Calculated properties

hexagonal Mg4Pt2GaGe (space group P-6m2, #187) by r2SCAN-L => calculated band gap 0.00 eV
ZnZr2Sn (space group I4/mmm) by MACE-MPA-0 (machine-learned potential) => bulk modulus 93 GPa